DFT results

F on O's site next to F on O's site in HfO2 (Pca21) (charge -1, spin 1/2, on the O site with 3 Hf at a mean 2.10 Å and the O site with 4 Hf at a mean 2.18 Å, about C1 symmetry, nucleus: F with 3 Hf at 2.19 to 2.35 Å, 1 F at 2.24 Å and 3 O at 2.40 to 2.47 Å, part of the defect, 5.13 Å from the atom with the most spin) was studied in PBEsol on HSE06 geometries (remark: this charge is never the stable one; the electron may be partly the host's own), where its net spin on the atom (in its Voronoi cell) equals 0.001 electrons.
Interstitial Ta in 4H-SiC (P63mc) (4H polytype, charge +2, spin 1/2, about Cs symmetry, nucleus: C with 4 Si at 1.86 to 2.06 Å and 1 Ta at 2.19 Å, 2.19 Å from the atom with the most spin, mean of 2 alike) was studied in r²SCAN on HSE06 geometries, where its net spin on the atom (in its Voronoi cell) equals 0.061 electrons.